First-principles data

Compound, Space group, Case, Theory, Remark, Result
Ba1 Lu2 O5 Pd1, P4/mbm, in the BaLa2PdO5 lattice, DFT (r2SCAN), -, theoretical energy gap 2.03 eV
Ga1 Ni2 Y1, P63/mmc, "biaxial ε_∥ = -4.5%, (0001) plane", PBEsol+DMFT, -, maximum PM-phase persistent d-shell moment 0.037 μ_B; maximum instantaneous local moment of a d shell 0.981 μ_B; m*/m_band 1.135
ordered Sn0.5Ge1.5C, P3m1, -, DFT (r2SCAN), -, average volume per atom 17.0 Å³ per atom
Ni7Mg, Fm-3m, -, DFT (PBEsol), -, average volume per atom 10.9 Å³ per atom
La1 Li2 S4 Y1, I-4m2, -, WC, -, average volume per atom 21.7 Å³ per atom
Au1 Mg1 Rb1 Te2, I-4m2, -, WC, -, theoretical energy gap 0.78 eV
Ca4V3O10, I4/mmm, -, SevenNet-0 (machine-learned potential), -, average volume per atom 11.9 Å³ per atom
Co1 Hf4 P1, P4/mcc, "uniaxial ε_[001] = -2.25%, ε_⊥ = 0", DFT (PBEsol), doubtful, E(ε) − E(0) 6.738 meV per atom